Simulation summary

Task: estimate the MACE-MPA-0 (machine-learned potential) result for tetragonal ordered Cs0.5K0.25Rb0.25CaSb in I4mm, no. 107 (ε_[100] = -0.5%, uniaxial).
Answer: strain-induced change in total energy 0.103 meV/atom and uniaxial stress (tension positive) -0.161 GPa